First-principles data

According to GGA-PBEsol, a (001) film of Zr4NbC4 (about 9 Å thick (on the ordered crystal's own axes)) has a WF of 3.6 eV.
At the HSE level, Ti3Cu4Ge2(10-10) surface (P-62m, hexagonal) (thickness t = 15.9 Å) shows a WF of 3.6 eV.
At the vdW-DF2 level, SrAu6Si(10-10) surface (R-3m, rhombohedral) (thickness t = 3.9 Å) shows a WF of 4.2 eV.
At the vdW-DF-C09 level, Zr5TiC6(1 0 0) surface (C2/m, monoclinic) (thickness t = 13.8 Å) shows a WF of 3.9 eV.
At the GGA-PBEsol level, a Si-for-As substitution (6-fold site) in a sheet of As2Se3 (12.5% Si-doped) shows a WF of 4.3 eV.
According to r²SCAN, the (001) surface of Ti5Ir6Zn (Immm) (12.3 Å film) has a WF of 4.7 eV.
According to r²SCAN, the (010) surface of CoSn4 (Ccce) (17.2 Å film) (remark: doubtful: this method may have relaxed the cell to another structure than the given one) has a WF of 4.6 eV.
According to HISS, a slab cut parallel to the (001) plane of MoCo2 (~8 Å slab cut parallel to {0001} of the hexagonal parent structure, with Al occupying the outermost Co sites) (remark: doubtful) has a WF of 4.5 eV.
At the HSEsol+SOC level, RhPt2Ni2Al5(1 1 0) surface (P4/mmm, tetragonal) (thickness t = 4.2 Å) (remark: doubtful: the k-mesh, or the interpolation on it, may be too coarse) shows a WF of 5.0 eV.
According to vdW-DF3-opt2, the (110) surface of TaMoNiAl (F-43m) (10.8 Å film) has a WF of 4.7 eV.
At the HISS level, MgScRhPd(1 1 0) surface (F-43m, cubic) (thickness t = 11.2 Å) shows a WF of 4.0 eV.
At the GGA-PBEsol level, hexagonal Ni3Sn(10-10) surface (thickness t = 4.5 Å) shows a WF of 4.6 eV.